Calculated properties

We ran DFT (PBEsol) on Ba2CuO3 (space group C2/m) (remark: doubtful: it relaxed to a cell whose proportions differ from the given one's by over 8%) and found that its calculated bandgap energy is 0.00 eV.
When a neutral Tl vacancy defect (v_Tl) (site 1 of 2) in FrTl3I4 (space group Cmmm) (32-site supercell) is calculated with HSE12, the calculated largest Eg near the Fermi energy is 3.110 eV, the calculated energy separation between the highest filled and lowest empty states is 0.000 eV, the M_tot per cell is 1 μB and the maximum site-projected spin moment is 0.113 μB.
We ran rVV10 on a freestanding sheet of Sn2WMo2S10 (space group Cm) (thickness 1 layer) and found that its electron affinity χ is 5.66 eV.
We ran PET-OMAD-S (machine-learned potential) on the (11-20) surface of GaAl5 (space group P-6m2) (8.5 Å film) and found that its surface formation energy is 0.97 J/m².